The Cᵢ–C_Si center in diamond cubic elemental silicon (charge 0, spin 1, about D2d symmetry, nucleus: Si with 4 Si at 2.34 to 2.36 Å, 3.95 Å from the atom with the most spin, mean of 4 alike) was studied in r2SCAN on HSE06 geometries (remark: the isotropic part lacks core polarization), where its isotropic HFCC of ²⁹Si equals 1.51 MHz and its ²⁹Si anisotropic HFCC A_aniso (A∥ = A_iso + 2A_aniso) equals -0.19 MHz. dissociative electron attachment to gas-phase GaCl₂(OH) yielding Cl⁻ and GaCl(OH) was studied in CCSD(T)//ωB97X-D3(BJ) (remark: not checked against measurements), where its thermodynamic threshold (T = 0 K) equals 0.71 eV. Within LAK on r2SCAN geometries, a Ga atom (bonded to 4 O at 1.84 to 1.86 Å) in InGaZnO₄ (amorphous, quench rate = 3 K/ps) (quenched structure 1, no defects) (remark: such values missed their lab check; a learned potential made the glass) is found to have a ⁷¹Ga quadrupole coupling C_Q (eQV_zz/h) of 18.1 MHz. Within r2SCAN+rVV10, one triplet O2 molecule in amorphous C₉₆H₅₄ (a-C:H, [H] = 36 at.%) (in the limiting constriction of one cell, whose centre lies 1.8 Å from the nearest atom of the undistorted network, shortest contact 1.86 Å for O···H) (remark: not checked against measurements; the glass is a bond-switching model; the search can miss sites where the gas takes an electron or reacts; another electronic state may be lower; a lower path may be missing) is found to have a gas permeation barrier, taken as the maximum insertion energy along the easiest path through the glass with respect to the free gas of 0.81 eV, a migration energy E_m (deepest site to the peak of the lowest-barrier path across the glass) of 1.19 eV and a zero-point energy correction to the permeation barrier of 0.04 eV. Within r2SCAN+rVV10, a parallel bilayer of PtS2 on H-MoTe2 in AbA CaB stacking (site letters run upward, cations lowercase and anions uppercase, layers constrained to equal in-plane lattice constants) (remark: not checked against measurements) is found to have a VB edge position at K relative to E_vac on the upper side of -5.274 eV, a layer 1 contribution to the VBM (layers counted from the bottom) of 99 %, a layer 2 contribution to the VBM (layers counted from the bottom) of 1 %, a conduction band edge at a fraction 0.70 of the path from Γ to K with respect to the vacuum level above the slab of -4.664 eV, a projected weight of the lowest-energy conduction band state on layer 1 from the bottom of 5 % and a projected weight of the lowest-energy conduction band state on layer 2 from the bottom of 95 %. the gas-phase reaction Cu(nacnac)2 → Cu(nacnac) + nacnac (nacnac: N,N'-dimethyl-2,4-pentanediiminato) was studied in a collision-limit estimate on PBE0-D3(BJ) (remark: not checked against measurements), where its upper limit of log10 k∞ (k∞ in s⁻¹) at 200 °C equals -7.2, its upper limit of log10 k∞ (k∞ in s⁻¹) at 300 °C equals -2.2 and its upper limit of log10 k∞ (k∞ in s⁻¹) at 400 °C equals 1.3. Within DFT-r2SCAN, 2D SnS (monolayer, SnS prototype) (armchair-direction strain of -2%, laterally clamped, geometry optimization from a polar state) (remark: not checked against measurements) is found to have a lattice parameter in the armchair direction of 4.395 angstrom, a lattice constant along the zigzag direction of 3.946 angstrom, a vertical distance between the topmost and bottommost atoms of 2.96 angstrom, a cation off-centering along the armchair direction of 0.462 angstrom, an in-plane dipole moment per unit area (2D polarization) of 364 pC/m and an effective charge per metal atom averaged over the polar displacement of 4.3 e. Within harmonic transition-state theory on rev-vdW-DF2, I elimination from cyclo[CH(SiI₃)CHCHCHCH]* to give cyclo[CH(SiI₂)CHCHCHCH]* + I* on the Si-terminated (011) face of RhSi in the MnP structure (b < a < c) (remark: this method missed its lab check on barriers; the barrier may be too low, as DFT didn't follow the whole path) is found to have a log10 k_fwd (s⁻¹) at 200 °C of 6.6, a log10 k_fwd (s⁻¹) at 300 °C of 7.7, a log10 k_fwd (s⁻¹) at 400 °C of 8.5, a log10(k_rev/s⁻¹) at 300 °C, per site at unit coverages of -11.4 and a base-10 logarithm of the reactive sticking coefficient at 300 °C of 0.0.